Computed values

amorphous Al$_{2}$O$_{3}$ film surface with an areal OH density of 7.2/nm², reaction O-[C4H12NSi]* + MoCl5 → O-MoCl4* + [C4H12NSi]Cl at a full inhibitor layer of bis(dimethylamino)dimethylsilane (bound by SiMe2(NMe2)2 + H* → SiC4H12N* + C2H7N; 1.8 per nm²), 1.11 nm² of surface per supercell by r2SCAN+rVV10 (remark: not checked against measurements; one patch of a glass that a learned potential made; other bonds change too; the slab has a lower form) => reaction energy (from the separated reactants to the adsorbed products) -1.20 eV, reaction energy (from the separated reactants to the separated products) -0.78 eV
reaction Ni(CH2CHCH2)* + H* → Ni* + CH3CHCH2* on Ni-terminated δ-Ni2Si(100) (axes b < a < c) by rev-vdW-DF2 (remark: this method puts whole depositions too far uphill) => reaction energy (each species adsorbed separately) -0.20 eV
reaction MoHCp2* → MoCp2* + H* on Mo(110) by RPBE//rev-vdW-DF2 (remark: this method puts whole depositions too far uphill) => reaction energy (each species adsorbed separately) -0.11 eV
elementary step *AlCl + *H → *Al + *HCl on the Al-terminated (100) surface of RuAl by rev-vdW-DF2 (remark: this method puts whole depositions too far uphill) => reaction energy (each species adsorbed separately) 1.73 eV
the reaction CH3OH* + Cl* → CH3O* + HCl* on Co(0001) by r2SCAN+rVV10//rev-vdW-DF2 (remark: not checked against measurements) => reaction energy (each species adsorbed separately) 1.05 eV
dissociation of adsorbed SiCl$_{2}$I into SiClI* and Cl* on Si-terminated Mo$_{3}$Si(110) by r2SCAN+rVV10//rev-vdW-DF2 (remark: not checked against measurements) => reaction energy (each species adsorbed separately) 0.12 eV
H loss from cyclo[CH(SiH$_{3}$)CHCHCHCH]* to the surface, giving cyclo[CH(SiH$_{2}$)CHCHCHCH]* + H*, on Co/Si-terminated CoSi(100) by optB88-vdW//rev-vdW-DF2 (remark: not checked against measurements) => reaction energy (each species adsorbed separately) -0.50 eV
amorphous Si3N4 with 4.3 NH2 and 4.3 NH per nm², reaction RuCpEt(CO)2 → RuC9H10O2* (in which the surface's Si-N bond parts; RuCpEt(CO)2 = dicarbonyl(cyclopentadienyl)(ethyl)ruthenium), 1.16 nm² cell by optB88-vdW//r2SCAN+rVV10 (remark: not checked against measurements; its edge-sharing tetrahedra may be unusually reactive; one patch of a glass that a learned potential made; the slab has a lower form) => reaction energy (from the separated reactants to the adsorbed products) -0.91 eV
reaction Rh(acac)2* + H* → Rh(acac)* + Hacac* on Si-terminated MnP-type RhSi(011) (axes b < a < c), Hacac: acetylacetone (enol), acac: acetylacetonate by rev-vdW-DF2 (remark: this method puts whole depositions too far uphill) => reaction energy (each species adsorbed separately) -0.39 eV
decomposition of surface-bound CH$_{2}$CHCHCHO to surface-bound CH$_{2}$CHCHCO and hydrogen adatom on Ir(211) by RPBE//rev-vdW-DF2 (remark: not checked against measurements) => reaction energy (each species adsorbed separately) -0.09 eV
the reaction SiClF3* → SiF3* + Cl* on Si-terminated Mo5Si3(110) by RPBE//rev-vdW-DF2 (remark: not checked against measurements) => reaction energy (each species adsorbed separately) -0.81 eV
dissociation of adsorbed TaF$_{4}$ into TaF$_{3}$* and F* on Si-terminated TaSi$_{2}$(10-12) by r2SCAN+rVV10//rev-vdW-DF2 (remark: this method puts whole depositions too far uphill) => reaction energy (each species adsorbed separately) 0.28 eV
amorphous SiO$_{2}$ film surface with an areal OH density of 4.1/nm², reaction OH* + CF3C2H4SH → C3H4F3S* + H2O, 1.45 nm² of surface per supercell by optB88-vdW//r2SCAN+rVV10 (remark: not checked against measurements; one patch of a glass that a learned potential made; the slab has a lower form) => reaction energy (from the separated reactants to the adsorbed products) 0.02 eV, reaction energy (from the separated reactants to the separated products) 0.17 eV, desorption energy of the gaseous product 0.15 eV
dissociation AlH(Me-amd)* → AlH* + Me-amd* on the Al/Sc-terminated Al$_{3}$Sc(111) surface, Me-amd: N,N'-dimethylacetamidinate by rev-vdW-DF2 (remark: this method puts whole depositions too far uphill) => reaction energy (each species adsorbed separately) 0.22 eV
reaction Ta(N(CH3)2)2(NH2)* → Ta(N(CH3)2)2* + NH2* on N-terminated ε-TaN(10-11) by r2SCAN+rVV10//rev-vdW-DF2 (remark: this method puts whole depositions too far uphill) => reaction energy (each species adsorbed separately) -0.60 eV
amorphous HfO$_{2}$ film surface with an areal OH density of 6.7/nm², reaction O-H* + BuCCH → O-(BuCCH·H)* (BuCCH = 1-hexyne), 1.19 nm² of surface per supercell by optB88-vdW//r2SCAN+rVV10 (remark: not checked against measurements; one patch of a glass that a learned potential made) => reaction energy (from the separated reactants to the adsorbed products, with the surface annealed) -2.10 eV